{"compound": "orthorhombic B4Mn2Ta", "space_group": "Immm", "method": "r²SCAN", "bulk modulus [GPa]": 263}
{"compound": "Ti4VBi2", "space_group": "I4/mcm", "method": "r²SCAN", "bulk modulus [GPa]": 71}
{"compound": "monoclinic CaO6Sc4", "space_group": "C2/m", "method": "r²SCAN", "bulk modulus [GPa]": 149}
{"compound": "rhombohedral BPt6Sc2", "space_group": "R-3m", "method": "r²SCAN", "bulk modulus [GPa]": 213}